DFT results

Q: What does r2SCAN meta-GGA give for B6O [R-3m]?
A: The theoretical least direct gap is 2.10 eV.